First-principles data

When a sheet of TiSnSSe3 (Pm) (1 layer) is calculated with DFT-LDA, the density of states within about 0.2 eV of the Fermi level is 0.209 states/eV per atom.
We ran GGA-PBE on TiCuAl2 (100) (Pmn21) (6.2 Å slab) and found that its density of states within about 0.2 eV of the Fermi level is 0.667 states/eV per atom.
When rhombohedral divanadium trioxide (0001) (4.7 Å slab) is calculated with r2SCAN+D3(BJ)-ATM, the density of states within about 0.2 eV of the Fermi level is 0.580 states/eV per atom.
We ran r²SCAN on Ni3In2Sb2 (001) (C2/m) (5.1 Å slab) and found that its density of states within about 0.2 eV of the Fermi level is 0.483 states/eV per atom.
We ran GGA-PBEsol on a (10-10) slab of FePd (iron palladium) (P63/mmc) (9.2 Å slab) and found that its density of states within about 0.2 eV of the Fermi level is 0.811 states/eV per atom, its spin polarisation near the Fermi level is -61.96 % and its largest spin moment on one atom is 2.972 μB.
When RuRhAgAl (F-43m) is calculated with PW91, the density of states within about 0.2 eV of the Fermi level is 1.223 states/eV per atom and the mean Fermi velocity is 2.819 10⁵ m/s.
When ordered NiGe0.5Si0.5 (110) (Pmm2) (6.8 Å slab) is calculated with GGA-PBEsol, the density of states within about 0.2 eV of the Fermi level is 0.378 states/eV per atom.
When WMoC (R3m) is calculated with PW91, the density of states within about 0.2 eV of the Fermi level is 0.503 states/eV per atom and the mean Fermi velocity is 5.669 10⁵ m/s.